vdW-DF predicts that Ru substituting for Os in BaOsO3 (Pm-3m) (1 in 7) has an electronic DOS in a window of about ±0.4 eV centered on the Fermi energy of 0.668 states/eV per atom, a spin polarization P close to the Fermi level of -0.51 %, a net spin magnetisation per cell of 4.57 Bohr magnetons and a highest spin moment of any atom of 0.451 Bohr magnetons.
r2SCAN+D4 gives the KLiMgO₂(1 1 0) surface (C2/m, #12) (9.5 Å film) a VBM depth below vacuum of 3.76 eV.
r2SCAN+rVV10 gives Sn substituting for In in In4PAs2Sb (I-42m) (1 in 16) (remark: doubtful: it includes the strain energy of another functional's geometry) a substitutional energy of 1.08 eV.
r²SCAN predicts that neutral antisite Hg on the Eu sublattice in EuHg (Pm-3m, #221) (32-atom cell) (remark: doubtful) has an electronic DOS in a window of about ±0.4 eV centered on the Fermi energy of 2.072 states/eV per atom.
PBEsol gives CoPtNi₂Si₂ (P4mm, #99) an electronic DOS in a window of about ±0.4 eV centered on the Fermi energy of 0.662 states/eV per atom.
mBEEF predicts that the (11-20) surface of 6R-CaSi2 (R-3m) (7.7 Å film) (remark: doubtful: it includes the strain energy of another functional's geometry) has a surface energy per unit area of 0.99 J/m2.
PBEsol gives the (100) surface of Rb2UO4 (I4/mmm) (10.8 Å film) a CBM depth below vacuum of 2.56 eV.
CAM-B3LYP gives MgCd₃S₄ (P-4m2, #115) a computed widest gap in the density of states around E_F of 5.275 eV and a computed HOMO-LUMO gap of 5.275 eV.
HSEsol gives the Sc₅Co₄Ga(1 1 0) surface (P4/mmm, #123) (6.6 Å film) an electronic DOS in a window of about ±0.2 eV centered on the Fermi energy of 0.379 states/eV per atom, a spin polarization P close to the Fermi level of -9.35 % and a highest spin moment of any atom of 1.733 Bohr magnetons.
OFR2 gives Zr₃Ti₂NbN₆ (P3m1, #156) (remark: doubtful: it includes the strain energy of another functional's geometry) an enthalpy of formation of -1.82 eV atom⁻¹.
r²SCAN predicts that HfPdAs (P-62m, #189) has a unit-cell parameter a of 6.696 Å, a c-axis lattice parameter of 3.935 Å, a crystallographic density D_x of 11.73 g cm⁻³, an average nearest-neighbor distance of 2.576 Å and a minimum nearest-neighbour distance of 2.489 Å.
r²SCAN gives a neutral Zn vacancy (14-fold site) in Ru4Zn2SnGe (P4/mmm) (32-atom cell) an electronic DOS in a window of about ±0.4 eV centered on the Fermi energy of 0.968 states/eV per atom.
r²SCAN gives the Mg₃Zn₂(1 0 0) surface (Immm, #71) (4.4 Å film) a workfunction of 3.74 eV.
r2SCAN+SOC gives ZrMo₂B₄ (C2/m, #12) an electronic DOS in a window of about ±0.4 eV centered on the Fermi energy of 0.344 states/eV per atom.
HSE06 gives a Zr-on-Ca substitution in CaYNi₂As₂ (P-3m1, #164) (1 in 4) a substitutional energy of -0.07 eV.
PBEsol predicts that a B-on-S substitution (site 1 of 2) in Sc₈P₃S₄O (R-3m, #166) (1 in 8) has an electronic DOS in a window of about ±0.4 eV centered on the Fermi energy of 0.349 states/eV per atom.
LDA predicts that the (11-20) surface of CuSiAsS (R3m) (9.4 Å film) (remark: doubtful: it includes the strain energy of another functional's geometry) has a surface energy per unit area of 0.77 J/m2.
rVV10 predicts that a 2D sheet of silver tetrachloroaurate (C2/c, #15) (1 layer) has an electron band mass of 2.45 m_0.
HSE06 predicts that Cu₂FeSiSe₄ (Fmm2, #42) (remark: not the ground state) has a highest spin moment of any atom of 3.518 Bohr magnetons.
r²SCAN predicts that IrCo₄Pt (P-3m1, #164) has an enthalpy of formation of 0.02 eV atom⁻¹.
PBEsol predicts that a neutral Se interstitial in K₂SnZrSe₄ (P2/m, #10) (32-atom cell, from the pure elements) has an E_f of 1.05 eV.
optB88-vdW predicts that the Cs₂TcBr₆(1 1 0) surface (Fm-3m, #225) (7.4 Å film) has a computed bandgap energy of 0.00 eV.
PBEsol gives BaPtZnIn (R3m, #160) (remark: without LO-TO splitting) a maximum zone-center phonon frequency (no LO-TO splitting) of 187 cm⁻¹.
BLYP predicts that Hf₂RuRh (P4/mmm, #123) has a cell volume per atom of 18.0 Å³/atom.